Calculated properties

Formula	System	Method	Remark	Onset of the O K-edge absorption (where the cross-section reaches 0.25 Mb) [eV]	Centroid of the O K-edge absorption (over 528 to 548 eV) [eV]	Peak energy of the O K-edge absorption (1st of 3 peaks) [eV]	Peak energy of the O K-edge absorption (2nd of 3 peaks) [eV]	Peak energy of the O K-edge absorption (3rd of 3 peaks) [eV]
amorphous form of InGaZnO4	O atom (neighbours Zn at 1.85 Å (which has 3 O), Zn at 1.97 Å (5 O), In at 2.09 Å (5 O); 2.97 Å from the defect) at an O vacancy (charge +2; the missing O was bonded to 2 In, 1 Ga and 1 Zn; nearest metals Zn at 2.5 Å, In at 2.5 Å, Ga at 2.7 Å, In at 2.8 Å and Zn at 3.1 Å), broadened by 1 eV, energy scale aligned to the experimental peak of ZnO	r2SCAN with a full core hole	such values missed their lab check; a learned potential made the glass	531.54	538.79	533.5	536.9	543.0